Computed values

rev-vdW-DF2 predicts that monoclinic ordered Sb2Te1.5Se1.5 (space group Cm, monoclinic) has a crystallographic density Dx of 6.09 g/cm^3 and an energy relative to the most stable decomposition products of 4 meV atom⁻¹.

r²SCAN gives tetragonal Zr4ScN5 (space group I4/m, tetragonal) a crystallographic density Dx of 6.69 g/cm^3, an energy relative to the most stable decomposition products of 5 meV atom⁻¹, a cohesive energy of 7.08 eV/atom and a density of states at the Fermi level of 0.29 per eV per atom.

r²SCAN gives hexagonal In2CoLa6 (space group P-62m, hexagonal) a crystallographic density Dx of 6.64 g/cm^3, an energy relative to the most stable decomposition products of 64 meV atom⁻¹, a cohesive energy of 3.99 eV/atom and a density of states at the Fermi level of 1.10 per eV per atom.

PBEsol gives tetragonal Sn16Zn15AuSb32 (space group P-4, tetragonal) a crystallographic density Dx of 5.83 g/cm^3, an energy relative to the most stable decomposition products of 16 meV atom⁻¹ and a density of states at the Fermi level of 0.13 per eV per atom.

r²SCAN+rVV10 gives monoclinic Nb4PdCo2S12 (space group C2/m, monoclinic) a crystallographic density Dx of 4.54 g/cm^3, an energy relative to the most stable decomposition products of 13 meV atom⁻¹, a cohesive energy of 5.10 eV/atom and a density of states at the Fermi level of 0.05 per eV per atom.

r²SCAN+rVV10 gives rhombohedral Ta2Zr3C5 (space group R-3m, rhombohedral) a crystallographic density Dx of 9.52 g/cm^3, an energy relative to the most stable decomposition products of 5 meV atom⁻¹, a cohesive energy of 8.27 eV/atom and a density of states at the Fermi level of 0.24 per eV per atom.

r²SCAN gives brookite (TiO2) a crystallographic density Dx of 4.12 g/cm^3, an energy relative to the most stable decomposition products of -146 meV atom⁻¹ and a cohesive energy of 6.78 eV/atom. As measured, TiO2 (Pbca) has a density of 4.17 g/cm³ (brookite, given as relative density). As measured, TiO2 (tetragonal) has a cohesive energy of 1905 kJ/mol (atomization energy at 0 K).

r²SCAN+rVV10 predicts that Cu16Cd8ZrSn7Te32 (space group I-42m) has a crystallographic density Dx of 6.03 g/cm^3, an energy relative to the most stable decomposition products of 33 meV atom⁻¹ and a cohesive energy of 3.16 eV/atom.

r²SCAN gives monoclinic Al2Ga2GeO8 (space group C2/m, monoclinic) a crystallographic density Dx of 4.90 g/cm^3, an energy relative to the most stable decomposition products of 3 meV atom⁻¹ and a cohesive energy of 5.51 eV/atom.

r²SCAN gives tetragonal Al2CuAsSe2 (space group I-4m2, tetragonal) a crystallographic density Dx of 4.40 g/cm^3, an energy relative to the most stable decomposition products of 13 meV atom⁻¹ and a cohesive energy of 3.87 eV/atom.

revTPSS predicts that monoclinic NiCaGe (space group P21/c, monoclinic) has a crystallographic density Dx of 5.04 g/cm^3 and a density of states at the Fermi level of 0.32 per eV per atom.

HSE06 predicts that triclinic Ir2Ti6Sr7NaO24 (space group P1, triclinic) has a crystallographic density Dx of 5.95 g/cm^3 and an energy relative to the most stable decomposition products of 14 meV atom⁻¹.

r²SCAN predicts that rhombohedral PtRh (space group R-3m, rhombohedral) has a crystallographic density Dx of 17.05 g/cm^3, an energy relative to the most stable decomposition products of 26 meV atom⁻¹, a cohesive energy of 5.56 eV/atom and a density of states at the Fermi level of 1.64 per eV per atom.

r²SCAN+rVV10 gives orthorhombic Bi2Pb2La (space group Cmcm, orthorhombic) a crystallographic density Dx of 10.29 g/cm^3, an energy relative to the most stable decomposition products of 22 meV atom⁻¹, a cohesive energy of 3.62 eV/atom and a density of states at the Fermi level of 0.45 per eV per atom.

r²SCAN+U predicts that monoclinic Ti4HfPb5O15 (space group Cm, monoclinic) has a crystallographic density Dx of 8.28 g/cm^3 and an energy relative to the most stable decomposition products of 11 meV atom⁻¹.

r²SCAN+rVV10 gives roquesite (InCuS2) a crystallographic density Dx of 4.81 g/cm^3, an energy relative to the most stable decomposition products of -33 meV atom⁻¹ and a cohesive energy of 3.87 eV/atom. In the lab, it shows a density of 4.74 g/cm³ (roquesite, X-ray density).

r²SCAN+U gives monoclinic RhAl15Cu8O32 (space group C2/m, monoclinic) a crystallographic density Dx of 4.81 g/cm^3 and an energy relative to the most stable decomposition products of 39 meV atom⁻¹.

r²SCAN+rVV10 gives monoclinic Ga2InAs3 (space group Cc, monoclinic) a crystallographic density Dx of 5.46 g/cm^3, an energy relative to the most stable decomposition products of 11 meV atom⁻¹ and a cohesive energy of 3.38 eV/atom.

r²SCAN+rVV10 predicts that rhombohedral Tb4Se3 (space group R-3m, rhombohedral) has a crystallographic density Dx of 8.12 g/cm^3, an energy relative to the most stable decomposition products of 28 meV atom⁻¹ and a density of states at the Fermi level of 0.37 per eV per atom.

r²SCAN+rVV10 gives orthorhombic CrNdB4 (space group Pbam, orthorhombic) a crystallographic density Dx of 6.32 g/cm^3, an energy relative to the most stable decomposition products of -32 meV atom⁻¹ and a density of states at the Fermi level of 0.05 per eV per atom.

r²SCAN+rVV10 predicts that tetragonal PbS2 (space group I4/mcm, tetragonal) has a crystallographic density Dx of 6.42 g/cm^3, an energy relative to the most stable decomposition products of 27 meV atom⁻¹ and a cohesive energy of 3.51 eV/atom.

r²SCAN+rVV10 gives Sc2Te (space group Pnma) a crystallographic density Dx of 5.14 g/cm^3, an energy relative to the most stable decomposition products of -9 meV atom⁻¹, a cohesive energy of 4.59 eV/atom and a density of states at the Fermi level of 0.79 per eV per atom.

r²SCAN gives cubic ordered VW0.5Mo0.5 (space group Fm-3m, cubic) a crystallographic density Dx of 11.04 g/cm^3, a cohesive energy of 5.84 eV/atom and a density of states at the Fermi level of 0.72 per eV per atom.

r²SCAN predicts that orthorhombic PtHoGe (space group Pnma, orthorhombic) has a crystallographic density Dx of 12.55 g/cm^3, an energy relative to the most stable decomposition products of 5 meV atom⁻¹ and a density of states at the Fermi level of 0.38 per eV per atom.

r²SCAN+rVV10 predicts that orthorhombic MgCu2SiSe3S (space group Pmn21, orthorhombic) has a crystallographic density Dx of 4.47 g/cm^3, an energy relative to the most stable decomposition products of 24 meV atom⁻¹ and a cohesive energy of 3.94 eV/atom.

r²SCAN+rVV10 gives tetragonal SnMgLi2Se4 (space group I-4, tetragonal) a crystallographic density Dx of 3.86 g/cm^3, an energy relative to the most stable decomposition products of -9 meV atom⁻¹ and a cohesive energy of 3.50 eV/atom. In the lab, SnMgLi2Se4 (orthorhombic) shows a density of 3.867 g/cm³ (calculated from X-ray cell).

r²SCAN predicts that hexagonal Al3Ta5C (space group P63/mcm, hexagonal) has a crystallographic density Dx of 11.95 g/cm^3, an energy relative to the most stable decomposition products of 42 meV atom⁻¹, a cohesive energy of 6.87 eV/atom and a density of states at the Fermi level of 0.30 per eV per atom.

r²SCAN gives trigonal In32Sc15SbO72 (space group P3, trigonal) a crystallographic density Dx of 6.23 g/cm^3, an energy relative to the most stable decomposition products of 51 meV atom⁻¹ and a cohesive energy of 5.29 eV/atom.

r²SCAN predicts that tetragonal PtPrSi (space group I41md, tetragonal) has a crystallographic density Dx of 9.30 g/cm^3, an energy relative to the most stable decomposition products of -60 meV atom⁻¹ and a density of states at the Fermi level of 0.67 per eV per atom.

r²SCAN+rVV10 gives KFeP (space group P4/nmm) a crystallographic density Dx of 3.40 g/cm^3, an energy relative to the most stable decomposition products of 8 meV atom⁻¹ and a cohesive energy of 3.56 eV/atom.

r²SCAN+rVV10 predicts that monoclinic Ag3Sb4Te8 (space group P2/m, monoclinic) has a crystallographic density Dx of 6.41 g/cm^3, an energy relative to the most stable decomposition products of 218 meV atom⁻¹, a cohesive energy of 2.61 eV/atom and a density of states at the Fermi level of 0.28 per eV per atom.

r²SCAN gives triclinic Ba7Sr8TaO32 (space group P1, triclinic) a crystallographic density Dx of 5.13 g/cm^3, an energy relative to the most stable decomposition products of 108 meV atom⁻¹ and a cohesive energy of 4.76 eV/atom.